hydroxylated (0001) slab of wurtzite ZnO (bridging OH: 5.6 nm⁻²), Cl atom (bonded to B) of intact adsorbed BCl3, coverage 0.92 per nm² | r2SCAN+rVV10 (remark: the slab has an unscreened polarization field; at best metastable, as a reacted form is lower; a bond of the surface opens) | bond length Cl-B 1.82 Å | height above the adsorbate-free surface's top heavy atom 3.2 Å
TiN(111), with a full layer of NH in the places of the next N, Cl atom (bonded to B; accepting 2 H bonds from N; one of 3 alike) of intact adsorbed BCl3, coverage 1.08 per nm² | r2SCAN+rVV10 (remark: an idealized termination) | bond length Cl-B 1.90 Å | shortest hydrogen-bond length from H to its acceptor (accepted from N) 2.24 Å | height above the adsorbate-free surface's top heavy atom 2.7 Å